Calculated properties

With r²SCAN+U, we obtain for the holmium copper oxide Ho₂Cu₂O₅ [Pna2₁] a n(Ho 5d) per atom summed over filled states of 1.2, a Ho 5d-band center vs. VBM (occupied states) of -3.19 eV, a n(Cu 3d) per atom summed over filled states of 9.2, a Cu 3d-band center vs. VBM (occupied states) of -3.47 eV, a n(O 2p) per atom summed over filled states of 5.0 and an O 2p-band center vs. VBM (occupied states) of -2.55 eV.
With r²SCAN, we obtain for the Mg-Mn-Ru-Ga compound MgMnRuGa [F4̄3m] a n(Ga 4p) per atom summed over filled states of 2.8 and an occupied Ga 4p band center relative to the Fermi level of -3.50 eV.
With r²SCAN+rVV10, we obtain for the yttrium iridium telluride Y₆IrTe₂ [P6̄2m] a n(Te 5p) per atom summed over filled states of 4.4 and an occupied Te 5p band center relative to the Fermi level of -4.41 eV.
With r²SCAN, we obtain for V3Cr2Ga3 [Imm2] a n(Ga 4p) per atom summed over filled states of 2.5 and an occupied Ga 4p band center relative to the Fermi level of -3.31 eV.
With r²SCAN+rVV10, we obtain for ordered CrSeBr₀.₅Cl₀.₅ [Pmm2] a n(Cr 3d) per atom summed over filled states of 4.7, a Cr 3d-band center vs. VBM (occupied states) of -2.17 eV, a n(Se 4p) per atom summed over filled states of 4.5, a Se 4p-band center vs. VBM (occupied states) of -2.78 eV, a n(Br 4p) per atom summed over filled states of 5.4 and a Br 4p-band center vs. VBM (occupied states) of -2.73 eV.
With r²SCAN, we obtain for hexagonal GaInO₃ a n(In 5s) per atom summed over filled states of 0.5, an In 5s-band center vs. VBM (occupied states) of -4.49 eV, a n(In 5p) per atom summed over filled states of 0.7, an In 5p-band center vs. VBM (occupied states) of -2.81 eV, a n(Ga 4s) per atom summed over filled states of 0.5 and a Ga 4s-band center vs. VBM (occupied states) of -5.70 eV.
Calculations on the lanthanum palladium boride LaPd₃B [P4mm] with r²SCAN yield a n(B 2p) per atom summed over filled states of 2.4 and an occupied B 2p band center relative to the Fermi level of -3.82 eV.
Calculations on SrIn3 [Cmcm] with r²SCAN yield a n(In 5s) per atom summed over filled states of 1.3, an occupied In 5s band center relative to the Fermi level of -5.09 eV, a n(In 5p) per atom summed over filled states of 2.2 and an occupied In 5p band center relative to the Fermi level of -2.68 eV.
Calculations on LaMgPd4Zn2 [R-3m] with r²SCAN yield a n(La 5d) per atom summed over filled states of 2.1, an occupied La 5d band center relative to the Fermi level of -2.33 eV, a n(La 4f) per atom summed over filled states of 0.2, an occupied La 4f band center relative to the Fermi level of -2.14 eV, a n(Pd 4d) per atom summed over filled states of 9.5 and an occupied Pd 4d band center relative to the Fermi level of -3.27 eV.
Calculations on K3BP2 [C2/c] with r²SCAN+rVV10 yield a n(K 3p) per atom summed over filled states of 6.0, a K 3p-band center vs. VBM (occupied states) of -14.32 eV, a n(B 2p) per atom summed over filled states of 2.6, a n(P 3p) per atom summed over filled states of 4.2 and a P 3p-band center vs. VBM (occupied states) of -1.65 eV.
Calculations on the holmium hafnium sulfide Ho₂HfS₅ [Pnma] with r²SCAN yield a n(Ho 5d) per atom summed over filled states of 1.8, a n(Hf 5d) per atom summed over filled states of 2.6, a n(S 3p) per atom summed over filled states of 4.7 and a S 3p-band center vs. VBM (occupied states) of -2.61 eV.
Calculations on Nb2NiGe2 [C2/m] with r²SCAN yield a n(Ge 4p) per atom summed over filled states of 2.9 and an occupied Ge 4p band center relative to the Fermi level of -4.30 eV.
Calculations on BaEr₄O₁₇Si₅ [P2₁/m] with r²SCAN yield a n(O 2p) per atom summed over filled states of 5.1 and an O 2p-band center vs. VBM (occupied states) of -2.25 eV.
Calculations on the strontium zinc indium germanide Sr₂Zn₄In₃Ge [P4̄m2] with r²SCAN yield a n(Ge 4s) per atom summed over filled states of 1.7, an occupied Ge 4s band center relative to the Fermi level of -8.09 eV, a n(Ge 4p) per atom summed over filled states of 3.4 and an occupied Ge 4p band center relative to the Fermi level of -2.76 eV.
Calculations on the Zr-Ta-Fe compound Zr₅TaFe₄ [P4/mmm] with r²SCAN yield a n(Zr 4d) per atom summed over filled states of 3.2, an occupied Zr 4d band center relative to the Fermi level of -1.98 eV, a n(Ta 5d) per atom summed over filled states of 4.0, an occupied Ta 5d band center relative to the Fermi level of -1.55 eV, a n(Fe 3d) per atom summed over filled states of 6.9 and an occupied Fe 3d band center relative to the Fermi level of -1.58 eV.
With r²SCAN, we obtain for the lanthanum rhodium silicide La₃Rh₃Si₂ [Pnma] a n(La 5d) per atom summed over filled states of 2.1, an occupied La 5d band center relative to the Fermi level of -2.36 eV, a n(La 4f) per atom summed over filled states of 0.2, an occupied La 4f band center relative to the Fermi level of -1.91 eV, a n(Rh 4d) per atom summed over filled states of 8.4 and an occupied Rh 4d band center relative to the Fermi level of -2.66 eV.